Simulation summary

According to r2SCAN meta-GGA, trigonal ordered Mg<sub>0.5</sub>Zn<sub>0.5</sub>RhGa (P-3m1) has a CIE L* of 75, a CIE a* of -3, a CIELAB b* of 5 and a C* value in CIELAB color space of 6.
At the r2SCAN+rVV10 level, orthorhombic Ca<sub>4</sub>Ru (Ibam) shows a CIE L* of 79, a CIE a* of 2, a CIELAB b* of 5 and a C* value in CIELAB color space of 5.
According to r2SCAN meta-GGA, monoclinic ordered ScHf<sub>0.5</sub>Zr<sub>0.5</sub>N<sub>2</sub> (P2/m) has a CIE L* of 84, a CIE a* of 6, a CIELAB b* of 88 and a C* value in CIELAB color space of 89.
At the r2SCAN meta-GGA level, tetragonal MoMnCo<sub>2</sub> (P4/mmm) shows a CIE L* of 80, a CIE a* of -1, a CIELAB b* of -3 and a C* value in CIELAB color space of 3.